## trigonal C2SiTi in P3m1, #156, (0001) in-plane biaxial strain of +1%
PET-OMat-S (machine-learned potential) results
energy relative to the unstrained cell: 2.599 meV/atom
mean in-plane stress, positive in tension: 3.430 GPa